Simulation summary

With PBEsol, we obtain for a free-standing 2D crystal of GeSb2SeTe3 (remark: doubtful) an E_vac − E_CBM of 5.04 eV.

Calculations on a free-standing 2D crystal of germanium monoselenide (biaxial strain ε∥ = +3%) with RPBE yield an E_vac − E_CBM of 3.37 eV.

Calculations on a free-standing 2D crystal of ZnGeBr6 with PBEsol yield an E_vac − E_CBM of 5.65 eV.

With PBEsol, we obtain for a free-standing 2D crystal of indium(III) iodide an E_vac − E_CBM of 4.36 eV.

With PBEsol, we obtain for a free-standing 2D crystal of Al4TeSe2S (uniaxial ΔL/L0 = +1% along the in-plane direction orthogonal to a shortest lattice vector) (remark: doubtful) an E_vac − E_CBM of 3.87 eV.

With MS2, we obtain for a free-standing 2D crystal of GeSSe (remark: doubtful) an E_vac − E_CBM of 5.43 eV.

With PBEsol, we obtain for a sheet of BiSbSeTe2 (+4.5% uniaxial strain in its plane, at right angles to a shortest lattice vector, other dimensions held) an E_vac − E_CBM of 4.88 eV.

Calculations on a free-standing 2D crystal of SnBiSbTe4 (biaxial strain ε∥ = -3%) with PBE0@PBE yield an E_vac − E_CBM of 3.55 eV.

With HSE06, we obtain for a free-standing 2D crystal of As2SeS2 (biaxial strain ε∥ = +1%) an E_vac − E_CBM of 3.44 eV.

With r2SCAN, we obtain for a free-standing 2D crystal of GeBiSbTe4 (remark: doubtful) an E_vac − E_CBM of 4.18 eV.

Calculations on a sheet of InGaSSe with WC (remark: doubtful) yield an E_vac − E_CBM of 4.45 eV.

Calculations on a free-standing 2D crystal of BiSbN2F2 (at the lattice parameters of BiAsN2F2) with HSE06+D3(BJ) yield an E_vac − E_CBM of 4.13 eV.

Calculations on a sheet of BN (-0.75% biaxial strain in its plane) with LDA yield an E_vac − E_CBM of 1.62 eV.

With PBE, we obtain for a sheet of HfZrSe4 (+1% biaxial strain in its plane) an E_vac − E_CBM of 5.06 eV.

With vdW-DF2, we obtain for a free-standing 2D crystal of lead(II) sulfide an E_vac − E_CBM of 2.96 eV.

With HSE06@PBE, we obtain for a free-standing 2D crystal of BiSbTe3 (remark: doubtful) an E_vac − E_CBM of 4.09 eV.

With PBEsol, we obtain for a free-standing 2D crystal of GST124 (uniaxial ΔL/L0 = +1% along the in-plane direction orthogonal to a shortest lattice vector) (remark: doubtful) an E_vac − E_CBM of 4.26 eV.

With r2SCAN, we obtain for a free-standing 2D crystal of Ti2W2MoS10 (at the lattice parameters of Nb2W2MoS10) an E_vac − E_CBM of 6.14 eV.

With r2SCAN, we obtain for a sheet of W2MoS4Se2 (+3% biaxial strain in its plane) (remark: doubtful) an E_vac − E_CBM of 4.60 eV.

With PBEsol, we obtain for a sheet of As4Se4BrClI2 (+0.75% uniaxial strain along a shortest lattice vector) (remark: doubtful: the k-points may have missed a band edge, or a crossing of bands) an E_vac − E_CBM of 4.16 eV.

Calculations on a free-standing 2D crystal of germanium carbide (uniaxially strained by +1.6% along a shortest lattice vector) with PBEsol yield an E_vac − E_CBM of 2.88 eV.

Calculations on a free-standing 2D crystal of Mg2H2O3 (biaxial strain ε∥ = +3%) with PBEsol yield an E_vac − E_CBM of 1.07 eV.

With PBE, we obtain for a sheet of InS an E_vac − E_CBM of 4.47 eV.

Calculations on a free-standing 2D crystal of PbSnO2 (biaxial strain ε∥ = +1.6%) with PBE yield an E_vac − E_CBM of 2.27 eV.

Calculations on a free-standing 2D crystal of cobalt bromide (biaxial strain ε∥ = +1.5%) with PBEsol yield an E_vac − E_CBM of 5.76 eV.

Calculations on a free-standing 2D crystal of GeCrTe3 with HSE06 yield an E_vac − E_CBM of 4.29 eV.

With PBE, we obtain for a free-standing 2D crystal of aluminum nitride an E_vac − E_CBM of 2.43 eV.

Calculations on a sheet of Bi5SbSeTe8 with MS2 yield an E_vac − E_CBM of 4.48 eV.

Calculations on a free-standing 2D crystal of tungsten dioxide with HSE06 yield an E_vac − E_CBM of 4.93 eV.

With LDA, we obtain for a free-standing 2D crystal of BiSbI6 (uniaxially strained by -1% along a shortest lattice vector) an E_vac − E_CBM of 3.87 eV.

With LDA, we obtain for a free-standing 2D crystal of HfSnS4 (uniaxial Δa/a0 = +4.5% at fixed transverse dimensions, with a the shortest lattice vector) an E_vac − E_CBM of 6.46 eV.

Calculations on a free-standing 2D crystal of TaOBrI with PBE (remark: doubtful) yield an E_vac − E_CBM of 4.11 eV.